Calculated properties

We ran SevenNet-0 (machine-learned potential) on V_Os (q = 0) (6-fold site) in Os2Zr (P63/mmc) (Os-rich case, periodic cell with 36 atoms) and found that its energy of formation is 2.02 eV.
When V_Zr (q = 0) in InZr2C MAX phase (32-atom host supercell, chemical potentials taken from the elemental phases) is calculated with r²SCAN (remark: doubtful: it includes the strain energy of another functional's geometry), the energy of formation is 5.42 eV.